Computed values

Ti3MnRh2 (space group P4/mmm) by r²SCAN (remark: metallic, and in good metals electrons carry most of the heat) -> Pugh ratio (K/G) 2.80, longitudinal elastic wave velocity (vl) 6.16 km/s, transverse wave speed cT 3.03 km/s, Debye sound velocity vD 3.40 km/s, ΘD 419 K, minimum lattice thermal conductivity κ_min 1.2 W/m-K
ordered W0.5Mo0.5 (space group P-1) by r²SCAN (remark: metallic, and in good metals electrons carry most of the heat) -> Pugh ratio (K/G) 2.06, longitudinal elastic wave velocity (vl) 5.75 km/s, transverse wave speed cT 3.12 km/s, Debye sound velocity vD 3.48 km/s, ΘD 413 K, minimum lattice thermal conductivity κ_min 1.1 W/m-K
Ca2SnTe3 (space group P-3m1) by r²SCAN+rVV10 -> Pugh ratio (K/G) 1.61, longitudinal elastic wave velocity (vl) 3.96 km/s, transverse wave speed cT 2.31 km/s, Debye sound velocity vD 2.56 km/s, ΘD 239 K, minimum lattice thermal conductivity κ_min 0.47 W/m-K
Pt6ZnAl (space group P4/mmm) by r²SCAN (remark: metallic, and in good metals electrons carry most of the heat) -> Pugh ratio (K/G) 2.74, longitudinal elastic wave velocity (vl) 4.49 km/s, transverse wave speed cT 2.23 km/s, Debye sound velocity vD 2.50 km/s, ΘD 304 K, minimum lattice thermal conductivity κ_min 0.83 W/m-K
GdCo3B2 (space group P6/mmm) by r²SCAN (remark: metallic, and in good metals electrons carry most of the heat) -> Pugh ratio (K/G) 1.51, longitudinal elastic wave velocity (vl) 6.49 km/s, transverse wave speed cT 3.85 km/s, Debye sound velocity vD 4.26 km/s, ΘD 573 K, minimum lattice thermal conductivity κ_min 1.6 W/m-K
CaZn (space group Pnma) by r²SCAN (remark: metallic, and in good metals electrons carry most of the heat) -> Pugh ratio (K/G) 2.62, longitudinal elastic wave velocity (vl) 3.91 km/s, transverse wave speed cT 1.97 km/s, Debye sound velocity vD 2.21 km/s, ΘD 221 K, minimum lattice thermal conductivity κ_min 0.49 W/m-K
BaPd2Zn9 (space group I4_1/amd) by r²SCAN (remark: metallic, and in good metals electrons carry most of the heat) -> Pugh ratio (K/G) 3.17, longitudinal elastic wave velocity (vl) 3.89 km/s, transverse wave speed cT 1.83 km/s, Debye sound velocity vD 2.06 km/s, ΘD 240 K, minimum lattice thermal conductivity κ_min 0.64 W/m-K
Sr2Ir2Sn (space group C2/c) by r²SCAN (remark: metallic, and in good metals electrons carry most of the heat) -> Pugh ratio (K/G) 2.16, longitudinal elastic wave velocity (vl) 3.73 km/s, transverse wave speed cT 1.99 km/s, Debye sound velocity vD 2.23 km/s, ΘD 227 K, minimum lattice thermal conductivity κ_min 0.50 W/m-K
Zr3Ni (space group Cmcm) by r²SCAN (remark: metallic, and in good metals electrons carry most of the heat) -> Pugh ratio (K/G) 2.99, longitudinal elastic wave velocity (vl) 4.72 km/s, transverse wave speed cT 2.27 km/s, Debye sound velocity vD 2.55 km/s, ΘD 280 K, minimum lattice thermal conductivity κ_min 0.70 W/m-K
C2H4CuN8O2 (space group P-1) by r²SCAN+rVV10 -> Pugh ratio (K/G) 2.49, longitudinal elastic wave velocity (vl) 4.96 km/s, transverse wave speed cT 2.53 km/s, Debye sound velocity vD 2.84 km/s, ΘD 400 K, minimum lattice thermal conductivity κ_min 1.3 W/m-K
CaMgRh4 (space group F-43m) by r²SCAN (remark: metallic, and in good metals electrons carry most of the heat) -> Pugh ratio (K/G) 2.85, longitudinal elastic wave velocity (vl) 5.28 km/s, transverse wave speed cT 2.58 km/s, Debye sound velocity vD 2.90 km/s, ΘD 338 K, minimum lattice thermal conductivity κ_min 0.89 W/m-K
Pd2AuZn5 (space group I4/mmm) by r²SCAN (remark: metallic, and in good metals electrons carry most of the heat) -> Pugh ratio (K/G) 3.96, longitudinal elastic wave velocity (vl) 4.08 km/s, transverse wave speed cT 1.77 km/s, Debye sound velocity vD 2.00 km/s, ΘD 244 K, minimum lattice thermal conductivity κ_min 0.71 W/m-K